Calculated properties

At the r²SCAN+rVV10 with HSE06 band edges level, Zn-site Al in HgZnTe$_2$ (P$\bar{4}$m2) (in the growth that favours it most) shows a formation energy with the Fermi level at midgap of 0.12 eV.
According to r²SCAN with HSE06 band edges, C on N's site in SrSi7N10 (Pc) (site 2a at 0.63 0.13 0.3) has a spectral width of the emission at T = 300 K (e⁻ capture, initial q = 0) of 0.75 eV.
According to HSE06 hybrid DFT, an Ag vacancy in AgCuZnSiTe$_4$ (I$\bar{4}$) has an acceptor ionization energy (0/-1) of 0.04 eV and a transition level ε(0/-1) measured down from the CBM of 0.94 eV.
According to HSE06 hybrid DFT, the (20-1) surface of Ag2InGaTe2Se2 (C2) (ending in AgGaSe2 over AgInTe2, from the bulk band edges) has an IP of 5.84 eV.
According to r2SCAN meta-GGA, a neutral Ba vacancy in double perovskite barium indium tantalate (Ba-rich) has an E$_f$ (unrelaxed) of 10.62 eV and a Δμ$_{tot}$ of 2 μB.
According to r2SCAN meta-GGA, the (100) surface of Bi$_2$Cu$_2$O$_2$TeS (P4mm) (BiCuOTe termination above BiCuOS, from the bulk band edges) has an IP of 4.16 eV.
At the HSE06 hybrid DFT level, the (20$\bar{1}$) surface of Sb$_2$Te$_5$ (C2/m) (Te termination above Te and Sb, from the bulk band edges) shows an EA of 4.27 eV.
According to r²SCAN+rVV10, a neutral O vacancy in α-Bi$_2$O$_2$(SeO$_3$) (site 8d at 0.3 0.16 0.75, O-rich) has an E$_f$ of 2.62 eV.